Calculations on triclinic CuZnW2O8 (space group P-1, No. 2) with r²SCAN+U yield a density ρ of 7.86 g cm⁻³ and an energy relative to competing phases of 8 meV atom⁻¹.

Calculations on hexagonal Sc6OsTe2 (space group P-62m, No. 189) with r2SCAN yield a density ρ of 5.94 g cm⁻³, an energy relative to competing phases of -7 meV atom⁻¹, an E_coh of 4.88 eV per atom and an electronic density of states at the Fermi level N(E_F) of 0.85 per eV per atom.

Calculations on tetragonal CaSc2Au3 (space group P4/mmm, No. 123) with r2SCAN yield a density ρ of 9.65 g cm⁻³, an energy relative to competing phases of 7 meV atom⁻¹, an E_coh of 4.25 eV per atom and an electronic density of states at the Fermi level N(E_F) of 0.60 per eV per atom.

With r2SCAN, we obtain for orthorhombic BaCrF5 (space group P212121, No. 19) a density ρ of 4.84 g cm⁻³, an energy relative to competing phases of -78 meV atom⁻¹ and an E_coh of 5.06 eV per atom.

Calculations on full-Heusler ScAu2Al with r2SCAN yield a density ρ of 11.01 g cm⁻³, an energy relative to competing phases of 30 meV atom⁻¹, an E_coh of 4.35 eV per atom and an electronic density of states at the Fermi level N(E_F) of 0.44 per eV per atom.

Calculations on orthorhombic LaLuO3 (lanthanum lutetium oxide) (space group Pnma, No. 62) with r2SCAN yield a density ρ of 8.21 g cm⁻³, an energy relative to competing phases of -12 meV atom⁻¹ and an E_coh of 7.14 eV per atom.

With r2SCAN, we obtain for monoclinic Zr2SiSb3 (space group P21/m, No. 11) a density ρ of 7.09 g cm⁻³, an energy relative to competing phases of 40 meV atom⁻¹, an E_coh of 4.55 eV per atom and an electronic density of states at the Fermi level N(E_F) of 0.27 per eV per atom.

Calculations on cubic Y6In2O (space group Fm-3m, No. 225) with r²SCAN+rVV10 yield a density ρ of 5.75 g cm⁻³, an energy relative to competing phases of 51 meV atom⁻¹, an E_coh of 4.81 eV per atom and an electronic density of states at the Fermi level N(E_F) of 0.58 per eV per atom.

Calculations on monoclinic BiTa3O9 (space group P21/m, No. 11) with r2SCAN yield a density ρ of 8.87 g cm⁻³, an energy relative to competing phases of 11 meV atom⁻¹ and an E_coh of 6.76 eV per atom.

Calculations on TaNi5Cu2 (space group I4/mmm) with r2SCAN yield a density ρ of 10.92 g cm⁻³, an energy relative to competing phases of 22 meV atom⁻¹, an E_coh of 5.00 eV per atom and an electronic density of states at the Fermi level N(E_F) of 0.49 per eV per atom.

With r2SCAN, we obtain for half-Heusler YAuPb a density ρ of 10.43 g cm⁻³, an energy relative to competing phases of -97 meV atom⁻¹, an E_coh of 4.28 eV per atom and an electronic density of states at the Fermi level N(E_F) of 0.03 per eV per atom.

Calculations on Na4ZnP2 (space group R-3m) with r²SCAN+rVV10 yield a density ρ of 2.12 g cm⁻³, an energy relative to competing phases of 19 meV atom⁻¹ and an E_coh of 2.39 eV per atom.

Calculations on monoclinic InSbSe3 (space group P21/m, No. 11) with r²SCAN+rVV10 yield a density ρ of 5.84 g cm⁻³, an energy relative to competing phases of 14 meV atom⁻¹ and an E_coh of 3.19 eV per atom. Experimentally, InSbSe3 (α, orthorhombic) has a density of 6.16 g/cm³.

Calculations on orthorhombic Sr6PdAu2 (space group Pnnm, No. 58) with r2SCAN yield a density ρ of 4.61 g cm⁻³, an energy relative to competing phases of 16 meV atom⁻¹, an E_coh of 2.94 eV per atom and an electronic density of states at the Fermi level N(E_F) of 0.38 per eV per atom.

Calculations on ScHf4N4 (space group I4/m) with r2SCAN yield a density ρ of 11.66 g cm⁻³, an energy relative to competing phases of 77 meV atom⁻¹, an E_coh of 7.16 eV per atom and an electronic density of states at the Fermi level N(E_F) of 0.32 per eV per atom.

With r2SCAN, we obtain for cubic BiMg2O4 (space group Fd-3m, No. 227) a density ρ of 6.21 g cm⁻³, an energy relative to competing phases of 58 meV atom⁻¹ and an E_coh of 4.54 eV per atom.

With r2SCAN, we obtain for L21 Co2FeGe a density ρ of 8.82 g cm⁻³, an energy relative to competing phases of -23 meV atom⁻¹, an E_coh of 4.70 eV per atom and an electronic density of states at the Fermi level N(E_F) of 0.15 per eV per atom.

Calculations on orthorhombic Sc3HfN4 (space group Cmmm, No. 65) with r2SCAN yield a density ρ of 6.73 g cm⁻³, an energy relative to competing phases of -4 meV atom⁻¹, an E_coh of 6.89 eV per atom and an electronic density of states at the Fermi level N(E_F) of 0.15 per eV per atom.

Calculations on monoclinic ZnSiAsP (space group Cc, No. 9) with r2SCAN yield a density ρ of 4.11 g cm⁻³, an energy relative to competing phases of 4 meV atom⁻¹ and an E_coh of 3.44 eV per atom.

Calculations on trigonal HfMo2O8 (hafnium molybdate) (space group P-3m1, No. 164) with r²SCAN+rVV10 yield a density ρ of 4.91 g cm⁻³, an energy relative to competing phases of 27 meV atom⁻¹ and an E_coh of 6.32 eV per atom.

Calculations on tetragonal Mg2MoO4 (space group P4122, No. 91) with r²SCAN+U yield a density ρ of 4.39 g cm⁻³ and an energy relative to competing phases of 30 meV atom⁻¹.

Calculations on hexagonal ZrNi6Si6 (space group P6/mmm, No. 191) with r2SCAN yield a density ρ of 6.46 g cm⁻³, an energy relative to competing phases of 71 meV atom⁻¹, an E_coh of 5.29 eV per atom and an electronic density of states at the Fermi level N(E_F) of 0.63 per eV per atom.

With r2SCAN, we obtain for tetragonal Y4Ni3Al16 (space group P4/mmm, No. 123) a density ρ of 3.98 g cm⁻³, an energy relative to competing phases of 35 meV atom⁻¹, an E_coh of 4.33 eV per atom and an electronic density of states at the Fermi level N(E_F) of 0.23 per eV per atom.

Calculations on monoclinic Sc4GaTe3 (space group P2/c, No. 13) with r²SCAN+rVV10 yield a density ρ of 5.39 g cm⁻³, an energy relative to competing phases of 27 meV atom⁻¹, an E_coh of 4.61 eV per atom and an electronic density of states at the Fermi level N(E_F) of 0.36 per eV per atom.

With PBEsol, we obtain for tetragonal SrAg2Bi2 (space group P4/nmm, No. 129) a density ρ of 8.73 g cm⁻³, an energy relative to competing phases of 36 meV atom⁻¹ and an electronic density of states at the Fermi level N(E_F) of 0.28 per eV per atom.

Calculations on triclinic ordered ReSe1.5S0.5 (space group P-1, No. 2) with r²SCAN+rVV10 yield a density ρ of 8.72 g cm⁻³, an energy relative to competing phases of -4 meV atom⁻¹ and an E_coh of 5.05 eV per atom.

With r2SCAN, we obtain for monoclinic GaAl2As3 (space group Cc, No. 9) a density ρ of 4.22 g cm⁻³, an energy relative to competing phases of 3 meV atom⁻¹ and an E_coh of 3.67 eV per atom.

Calculations on cubic CrRh3 (space group Pm-3m, No. 221) with r2SCAN yield a density ρ of 11.05 g cm⁻³, an energy relative to competing phases of -27 meV atom⁻¹, an E_coh of 5.11 eV per atom and an electronic density of states at the Fermi level N(E_F) of 0.95 per eV per atom.

Calculations on tetragonal TaV4Sb4 (space group I4/m, No. 87) with r²SCAN+rVV10 yield a density ρ of 8.26 g cm⁻³, an energy relative to competing phases of 37 meV atom⁻¹, an E_coh of 4.59 eV per atom and an electronic density of states at the Fermi level N(E_F) of 0.43 per eV per atom.

Calculations on Li2Pt (space group P6/mmm) with r2SCAN yield a density ρ of 8.68 g cm⁻³, an energy relative to competing phases of -53 meV atom⁻¹, an E_coh of 3.50 eV per atom and an electronic density of states at the Fermi level N(E_F) of 0.22 per eV per atom.

With r²SCAN+D4, we obtain for orthorhombic Si2Te (space group Cmcm, No. 63) a density ρ of 3.91 g cm⁻³, an energy relative to competing phases of 56 meV atom⁻¹ and an electronic density of states at the Fermi level N(E_F) of 0.07 per eV per atom.

Calculations on monoclinic Mn5C2 (space group C2/c, No. 15) with r²SCAN+rVV10 yield a density ρ of 6.94 g cm⁻³, an E_coh of 4.71 eV per atom and an electronic density of states at the Fermi level N(E_F) of 0.37 per eV per atom. When it is measured, the density is 7.36 g/cm³ (X-ray).